crystal, space group, case, theory, remark, result
TaP, I41md, "free-standing 0.57 nm thick (001) film, 4 atomic layers, unlike faces with the top one Ta-terminated, with 9 O atoms/nm² adsorbed in an ordered layer on the top face, 300 K, current along the more conductive in-plane <100> axis", RPBE on rescaled r2SCAN geometries, not checked against measurements, ballistic conductance per unit width for a Fermi level shift of -0.2 eV 3.17 G₀/nm; ballistic conductance per unit width for a Fermi level shift of -0.1 eV 3.71 G₀/nm; ballistic conductance per unit width for a Fermi level shift of +0.1 eV 4.19 G₀/nm; ballistic conductance per unit width for a Fermi level shift of +0.2 eV 4.19 G₀/nm
GaN(0001) at θ(Cl) = 0.75 ML with respect to top-layer Ga, -, "etch step *GaCl + *N + HF(g) + HF(g) → *GaCl-F + *N-H + HF(g), where F is shared with Ga and Ga (HF splitting its H-F bond over GaCl and N, with a second HF as the proton's relay), at a site where one N atom starts bonded to Ga at 1.93, Ga at 1.94, Ga at 1.95, Ga at 1.98 Å, 1.05 nm² cell", r2SCAN+rVV10, not checked against measurements; a higher saddle may lie on the way; other bonds change too; the polar slab has an unscreened field; the saddle covers only a later part of the step, "ΔE‡ relative to the adsorbed state 1.86 eV; transition-state energy vs. reactants at infinite separation 0.66 eV; overall energy barrier, desorption included (largest energy rise from any state to any later state) 1.86 eV"
interstitial H in amorphous Al-Sn-Zn oxide (Al:Sn:Zn = 1:2:4), -, "mean over 5 sites with 1 Sn + 2 Zn around the hydroxyl's O, Fermi level at the conduction band minimum, against ½H2", hybrid DFT (HSE06), a learned potential made the glass; not checked against measurements, formation energy at charge +1 -0.40 eV
GaP, -, "hydrogen in an interstitial position adjacent to zinc on the gallium site, charge -1, spin 1/2, about Cs symmetry, nucleus: P with 4 Ga at 2.36 to 2.38 Å, 2.38 Å from the atom with the most spin, mean of 2 alike", DD-PBE0 on HSE06 geometries, this charge is never the stable one; the isotropic part lacks core polarization, A_iso(³¹P) 65.3 MHz; ³¹P anisotropic hyperfine coupling constant b (A∥ = a + 2b) 9.55 MHz
cubic Y2O3, -, "germanium on the yttrium site adjacent to fluorine on the oxygen site, charge -1, spin 1/2, on the Y site with 6 O at a mean 2.28 Å, about C1 symmetry, nucleus: O with 3 Y at 2.13 to 2.22 Å, 3.39 Å from the atom with the most spin", PBEsol on HSE06 geometries, -, isotropic ¹⁷O HFCC -9.59 MHz; ¹⁷O dipolar hyperfine coupling T (A∥ = a_iso + 2T) -1.66 MHz; ¹⁷O quadrupolar coupling constant CQ 1.32 MHz; Voronoi atomic spin population ρ 0.023 electrons
TiTaN2, I4_1/amd, "bound F–vacancy pair, with the vacancy on the N site,", DFT (r2SCAN), "not checked against measurements; the real crystal is probably full of vacancies, unlike this ideal one", log10 of the vacancy-to-host-atom ratio at which half of the fluorine is trapped at 100 °C -44.3; log10 of the vacancy-to-host-atom ratio at which half of the fluorine is trapped at 400 °C -24.8; log10 of the vacancy-to-host-atom ratio at which half of the fluorine is trapped at 800 °C -15.7
a shorted capacitor of polar (Pca21) ZrO2 (111) between Ru(0001) electrodes, -, "6 cation planes thick, hcp Ru strained to fit the film, abrupt single-domain model, polarization counted from cubic fluorite, with 1 O removed for each outermost cation at its top interface, at the top electrode", LDA on r2SCAN+rVV10 geometries, the same calculation in r2SCAN+rVV10 missed its lab check; includes any change in the interface's bonding, electron barrier change ΔΦn upon polarization switching (away from the electrode minus toward it) 0.17 eV
Si2N2O, Cmc2_1, "vanadium on the silicon site, net spin 2 μB at charge -1 and 3 μB at charge -2", hybrid DFT (HSE06), such values missed their lab check, emission bandwidth at 0 K for hole capture by a center of charge -2 0.61 eV
amorphous oxide of In and Ga in the atomic ratio 2:1, -, "O atom (bonded to 2 In and 1 Ga; 1.77 Å from the defect) at interstitial H (charge -1; as a hydroxyl; nearest metals Ga at 2.3 Å, Ga at 2.4 Å, In at 2.6 Å, In at 2.8 Å and Ga at 3.0 Å)", DFT (r2SCAN), "not checked against measurements; a learned potential made the glass; it may ionize in a larger cell; metals trap two of the electrons, and in HSE06 such forms are almost never as stable as charge +1; includes a lasting rearrangement of the glass; without the cell's charged background, about 0.2 eV higher per unit of positive charge; with the core hole its sign may differ", "ΔEB(O 1s, initial state) with respect to the pristine-film O average -0.30 eV; defect-induced initial-state shift in the O 1s binding energy of the same atom 0.27 eV"
Ir(111) with one fcc-bound O atom per four top-layer Ir atoms (2×2 periodicity), -, "surface Ir atom (bonded to 9 Ir, and to Cl of the adsorbate; 1.2 Å below the adsorbate-free surface's top heavy atom) beside intact adsorbed SiMe2Cl2, coverage 0.98 per nm²", PBEsol ΔSCF on r2SCAN+rVV10 geometries, "its lab check passed, but had no case like this; at best metastable, as a reacted form is lower", "EB(Ir 4f7/2) (EF = 0, calibrated to one experimental line) 60.34 eV; Ir 4f7/2 chemical shift referenced to the substrate's own Ir 4f7/2 line -0.46 eV"
reaction Hf(HN(CH3)2)(N(CH3)2)2N* → Hf(N(CH3)2)2N* + HN(CH3)2* on Hf/N-terminated HfN(100), -, -, RPBE//rev-vdW-DF2, "no saddle, and the path may rise further", ΔE_max of the proposed path vs. adsorbed reactant 0.41 eV
elementary step *PH2 → *PH + *H on tetragonal-phase MoSi2(110) with mixed Mo/Si termination, -, -, r2SCAN+rVV10//rev-vdW-DF2, the same calculation in rev-vdW-DF2 missed its lab check; the saddle is mainly another motion than the bond's breaking, Ea from the adsorbed reactant 0.65 eV
clean Ni(111), -, "ordered monolayer of the sulfonic acid C4H10O3S (R-SO3H → RSO3* + ½ H2, R = butyl), 3.21 molecules per nm², 1 per cell", optB88-vdW on rev-vdW-DF2 geometries, this kind of calculation missed its lab check; such changes were mostly too negative; noisy by about 0.05 eV, work function shift ΔΦ on coating -0.05 eV
amorphous Ta2O5 with a surface OH concentration of 4.7 per nm², -, "reaction O-Ta(NtBu)(NEt2)2* + H2O → O-Ta(NtBu)(NEt2)(OH)* + HNEt2 (co-reactant's ligand exchange; following O-H* + Ta(NtBu)(NEt2)3 → O-Ta(NtBu)(NEt2)2* + HNEt2; the grafted Ta is bonded to one O of the surface), 1.27 nm² cell", transition-state theory on rev-vdW-DF2//r2SCAN+rVV10, r2SCAN+rVV10 missed its lab check on barriers; one patch of a glass that a learned potential made; the starting surface has a lower form, "common logarithm of the barrier-crossing frequency per free site, in s⁻¹, from the gas at 1 Torr and 400 °C 4.7; log₁₀ of the first-order rate constant for reaction from the adsorbed state, in s⁻¹, at 100 °C 10.0; log₁₀ of the first-order rate constant for reaction from the adsorbed state, in s⁻¹, at 200 °C 10.6; log₁₀ of the first-order rate constant for reaction from the adsorbed state, in s⁻¹, at 300 °C 11.0; log₁₀ of the first-order rate constant for reaction from the adsorbed state, in s⁻¹, at 400 °C 11.3"
a-In–Ga–Zn–O with cation ratio In:Ga:Zn = 1:1:2, -, "O atom (bonded to 1 In and 2 Ga; 3.35 Å from the defect) at an O vacancy holding one H (charge -1; as H on metal; the missing O was bonded to 1 Ga and 2 Zn; nearest metals Zn at 1.6 Å, Ga at 1.7 Å, Zn at 2.1 Å, Zn at 3.2 Å and Ga at 3.3 Å)", LAK on r2SCAN geometries, "such values missed their lab check; a learned potential made the glass; it may ionize in a larger cell; metals trap two of the electrons, and in HSE06 such forms are almost never as stable as charge +1", ¹⁷O C_Q 5.37 MHz
NbN, P-6m2, manganese on the nitrogen site, DFT (r2SCAN), not checked against measurements, solution energy of Mn relative to bulk Mn and N2 7.72 eV
gas-phase dissociative electron attachment e⁻ + GeH2(NMe2)2 → GeH(NMe2)2⁻ + H, -, -, CCSD(T)//ωB97X-D3(BJ), not checked against measurements, 0 K thermochemical limit for the reaction 1.79 eV
amorphous oxide of Ga and Zn in the atomic ratio 5:1, -, "Ga atom (with a share of the trapped electrons; neighbours O at 1.85, 1.90 and 1.92 Å; nearest metal Ga at 2.45 Å; 1.62 Å from the defect) at an O vacancy with one H 2.1 Å away (charge -1; as H on metal; the missing O was bonded to 3 Ga; the metals nearest to the vacant site are Ga at 1.5 Å, Ga at 1.6 Å, Ga at 2.1 Å, Ga at 3.2 Å and Zn at 3.3 Å)", DFT (r2SCAN), "not checked against measurements; a learned potential made the glass; metals trap two of the electrons; without the cell's charged background, about 0.2 eV higher per unit of positive charge; with the core hole its sign may differ", "ΔEB(Ga 1s, initial state) with respect to the pristine-film Ga average -0.06 eV; defect-induced initial-state shift in the Ga 1s binding energy of the same atom -0.19 eV"
Ruddlesden-Popper Sr5Ti4O13 with 2 K_Sr + 2 Ta_Ti in a supercell of 2 formula units, -, "lowest arrangement found, stress-free, space group C2, the ideal Ruddlesden-Popper cell's axes a ≤ b, single domain at 0 K and fixed strain", DFT (LDA), "the same calculation in r2SCAN+rVV10 missed its lab check; functionals disagree over twofold along one direction; the cell is polar, so this may be a frozen ferroelectric's response", minimum principal static relative permittivity 23.8; middle eigenvalue of the static dielectric tensor 151; ε_static (largest eigenvalue) 156
"N2H4(ads) → NH2NH(ads) + H(ads) on Ru(0001) with 1.3 nm⁻² of preadsorbed 1,5-cyclooctadiene", -, "1.59 nm² cell, cod: 1,5-cyclooctadiene", harmonic transition-state theory on r2SCAN+rVV10//rev-vdW-DF2, the same calculation in rev-vdW-DF2 missed its lab check on clean surfaces' barriers; any barrier to entering the layer is left out, decadic logarithm of the reactive sticking coefficient at 300 °C in the absence of blocking by the layer 0.0
P at an Ta site in a-Ru50Ta50, -, mean over sites, DFT (r2SCAN), not checked against measurements; a learned potential made the glass; only 2 sites gave a value, energy of substitution with P and Ta chemical potentials taken from the bulk elements -0.02 eV
"a single Zn adatom on bare NiSi(010), in the setting Pnma, whose b is the shortest axis", -, -, r2SCAN+rVV10, "this method missed its lab check on barriers; probably depends on the cell's size; the thin slab distorts; the surface is metastable, as it has a lower form", activation energy for adatom hopping along the easiest direction 0.312 eV; adatom migration barrier for hopping in the second most favorable direction 1.072 eV
"BF3 adsorbed on chlorinated rutile TiO2(110), with 2.6 terminal Cl and 2.6 bridging Cl per nm²", -, "coverage 0.87 per nm², intact", r2SCAN+rVV10, -, "slab deformation energy 0.86 eV; deformation energy of the adsorbate 1.92 eV; interaction energy (E_int) of the distorted fragments, adsorbate and surface -3.67 eV; non-local van der Waals contribution to the adsorption energy -0.36 eV; ΔZPE of adsorption 0.04 eV; top harmonic vibrational wavenumber of the adsorbate 1301 1/cm"
parallel bilayer of H-WTe2 on HfS2 midway between AbC AbA and AbC BcB stacking, -, "sites lettered from the bottom, anions in capitals, strained to a common lattice", optB86b-vdW, "not checked against measurements; rough, as the gap is nearly or fully closed", "out-of-plane potential difference (top minus bottom, in vacuum) 468.8 mV"